| formula | space group | case | functional | remark | isotropic ¹⁷⁷Hf hyperfine coupling a [MHz] | axial ¹⁷⁷Hf hyperfine coupling b (A∥ = a + 2b) [MHz] |
|---|---|---|---|---|---|---|
| Hf1 O2 | Pca21, orthorhombic | tungsten at the hafnium position, charge -3, spin 1/2, about C1 symmetry, nucleus: Hf with 7 O at 2.04 to 2.51 Å, 2.94 Å from the atom with the most spin | r²SCAN on HSE06 geometries | hardly checked against measurements for such a metal; the electron may be partly the host's own; the isotropic part lacks core polarization | -11.3 | 0.78 |